PuI2Cl (space group Immm, No. 71) | r2SCAN+rVV10 shifted to the HSE06 gap | calculated blueshift of the absorption onset from the bandgap: 0.79 eV | threshold energy for direct absorption of 10 per micrometer: 3.39 eV | absorption coefficient at 589 nm from direct transitions: 0.00 per μm | η_max of an ideal 0.5 μm thick solar cell (direct transitions only): 2.1 %
ScMgAg4 intermetallic (space group C2/m, No. 12) | r2SCAN meta-GGA | real part ε_1 of the complex permittivity for 633 nm light: -4.3 | imaginary part of the dielectric function at 633 nm: 13
Rb2NaTl3Br6 (space group C2/m) | r2SCAN+rVV10 | convex hull distance ΔE_hull: 34 meV per atom | atomization energy per atom: 2.97 eV/atom | density: 5.02 g/cm³ | E_form (SOC): -1.361 eV/atom
C12H9BrCl2N2O4 (space group P-1, No. 2) | r2SCAN+rVV10 | 2p-projected electron count per N site in the occupied bands: 3.3 | occupied N 2p band center relative to the valence band maximum: -6.17 eV | 4p-projected electron count per Br site in the occupied bands: 5.0 | occupied Br 4p band center relative to the valence band maximum: -2.81 eV | 3p-projected electron count per Cl site in the occupied bands: 5.0 | occupied Cl 3p band center relative to the valence band maximum: -3.82 eV